We ran optB88-vdW on a sheet of Ti2W2MoS10 (on the lattice of Nb2W2MoS10) (remark: doubtful: the gap is so narrow that the bands may be crossed or inverted) and found that its theoretical smallest direct gap is 0.134 eV. We ran HSEsol on Ta2Mo2O11 in R-3m and found that its theoretical smallest direct gap is 3.930 eV. We ran r2SCAN on Cd3SnSe2Te2 in Pmmm and found that its density of states within about 0.2 eV of the Fermi level is 0.148 states/eV per atom. We ran WC on Ba2OS in R-3m and found that its energy of formation is -2.53 eV per atom. We ran PBE on L12 NbZn3 in Pm-3m and found that its density of states within about 0.2 eV of the Fermi level is 0.359 states/eV per atom, its mean Fermi velocity is 5.330 10⁵ m/s, its shear modulus (Hill average) is 73.47 GPa, its Young's modulus (Hill average) is 184.0 GPa, its elastic constant C11 is 195.3 GPa and its elastic constant C12 is 88.07 GPa. We ran LDA (VWN) on Ba2FeNbO6 in P4/mmm (remark: not the ground state) and found that its density of states within about 0.2 eV of the Fermi level is 0.269 states/eV per atom, its spin polarisation near the Fermi level is -42.44 % and its largest spin moment on one atom is 3.253 μB. We ran HSEsol on a sheet of WTe2 (+3% biaxial strain in its plane) and found that its electron affinity is 3.89 eV. We ran PBE on C54-TiSi2 and found that its density of states within about 0.2 eV of the Fermi level is 0.373 states/eV per atom.